DFT results

r²SCAN predicts that an osmium substitutional (Os<sub>C</sub>) in cubic diamond (carbon) (net charge 0 e) (remark: such values missed their lab check; one k-point can split like atoms by about 0.3 eV) has a C 1s binding-energy shift from the defect-free crystal in the initial-state approximation (average of 4 atoms 1.8 Å from the defect center) of -0.93 eV, a C 1s binding-energy shift from the defect-free crystal in the initial-state approximation (average of 11 atoms 2.6 Å from the defect center) of -0.02 eV and a C 1s binding-energy shift from the defect-free crystal in the initial-state approximation (average of 4 atoms 3.0 Å from the defect center) of 0.12 eV.

r²SCAN predicts that substitutional beryllium on the silicon site paired with substitutional vanadium on the silicon site in 4H-carborundum (4H, q = -1, Si site with 4 C at 1.88–1.89 Å and Si site with 4 C at 1.89–1.90 Å) (remark: such values missed their lab check) has an initial-state C 1s core-level binding energy shift relative to the pristine crystal for an atom 1.2 Å from the defect center of -0.52 eV, an initial-state C 1s core-level binding energy shift relative to the pristine crystal for an atom 2.0 Å from the defect center of -1.12 eV, a C 1s binding-energy shift from the defect-free crystal in the initial-state approximation (average of 2 atoms 2.5 Å from the defect center) of -0.23 eV, a Si 2p binding-energy shift from the defect-free crystal in the initial-state approximation (average of 2 atoms 2.6 Å from the defect center) of -0.45 eV, a C 1s binding-energy shift from the defect-free crystal in the initial-state approximation (average of 2 atoms 2.9 Å from the defect center) of -1.27 eV and an initial-state C 1s core-level binding energy shift relative to the pristine crystal for an atom 3.4 Å from the defect center of -0.08 eV.